Calculated properties

r2SCAN ΔSCF on r2SCAN+rVV10 geometries predicts that a surface Co atom (bonded to 9 Co, and to C of the adsorbate; 0.1 Å above the adsorbate-free surface's top heavy atom; one of 2 alike) beside the adsorbed product of the step Co(C5H5)(CO)* → Co(C5H5)* + CO* (earlier: CoCp(CO)2 dissociates at its bond to CO) on clean (0001) surface of cobalt (coverage 1.19 per nm²) (remark: its lab check passed, but had no case like this; its calibration, in a metal, may not carry over; the product may have lower forms; about the mean of a spin-split line) has a Co 2p3/2 core-level binding energy relative to E<sub>F</sub> (calibrated against one experimental peak) of 778.78 eV.
LAK on r2SCAN geometries predicts that an In atom (bonded to 6 O at 2.11 to 2.24 Å) in amorphous indium zinc oxide with an atomic In:Zn ratio of 5:1 (defect-free, quenched sample 7) (remark: such values missed their lab check, which had only other elements; a learned potential made the glass) has a ¹¹⁵In C_Q of 114 MHz.
r2SCAN predicts that a Ga atom (bonded to 5 O; 3.93 Å from the defect) at interstitial H (charge -1; as a hydroxyl; nearest metals Ga at 2.4 Å, Ga at 2.6 Å, Zn at 2.6 Å, Ga at 2.7 Å and Zn at 2.9 Å) in amorphous Ga-Zn oxide (Ga:Zn = 5:1) (remark: such values missed their lab check; a learned potential made the glass; metals trap two of the electrons; includes a lasting rearrangement of the glass) has a ⁷¹Ga quadrupole coupling constant (C_Q) of -4.2 MHz and an EFG tensor asymmetry of 0.86.
HSE06 on r2SCAN geometries predicts that an O atom (bonded to 4 Zn; 3.09 Å from the defect) at an O vacancy (charge 0; the missing O was bonded to 1 In and 3 Zn; nearest metals Zn at 1.6 Å, In at 1.6 Å, Zn at 2.2 Å, Zn at 2.8 Å and In at 3.3 Å) in amorphous indium zinc oxide with an atomic In:Zn ratio of 1:2 (remark: such values missed their lab check; a learned potential made the glass; it may ionize in a larger cell) has a C_Q(¹⁷O) of 1.48 MHz.
r2SCAN with HSE06 band edges predicts that a Pt dopant on an In site in ordered In<sub>0.125</sub>Al<sub>0.875</sub>N (space group Cm) (an ordered alloy) (remark: spin-orbit coupling matters here, and is left out; less sure for a partly filled d or f shell; an unsure finite-size correction; the host's gap may be too narrow) has a triple acceptor level (-2/-3) above E<sub>v</sub> of 4.20 eV and a triple acceptor level (-2/-3) below E<sub>c</sub> of 0.33 eV.
DD-r2SCAN gives Ag in an interstitial position in α-alumina (space group R-3c) (in its lowest form at each charge) (remark: the same atoms are lower as another defect; not checked against measurements) a triple donor level (+3/+2) above E<sub>v</sub> of 1.93 eV, a shift per unit pressure of the (+3/+2) defect level measured from the valence band edge, E<sub>T</sub> − E<sub>V</sub> of -10 meV/GPa and a pressure derivative of the (+3/+2) level depth below the conduction-band minimum of 60 meV/GPa.
r2SCAN+rVV10 gives one Re atom on suspended single-layer 1H-MoSe<sub>2</sub> with a vacancy cluster of one Mo plus its six nearest-neighbour Se atoms (where it lands) (remark: this method missed its lab check) an atom–sheet distance, measured from the sheet's mid-plane of 0.36 angstrom.
transition-state theory on r2SCAN+rVV10 gives a single hafnium adatom at an A-type step, with its square microfacet, on Ir(111) (remark: this method missed its lab check on barriers) a per-path rate constant for adatom hopping on the terrace at 25 °C of 52000 s⁻¹, a per-path rate constant for adatom hopping on the terrace at 100 °C of 1.8e+06 s⁻¹, a per-path rate constant for adatom hopping on the terrace at 250 °C of 9.8e+07 s⁻¹ and a per-path rate constant for adatom hopping on the terrace at 400 °C of 9e+08 s⁻¹.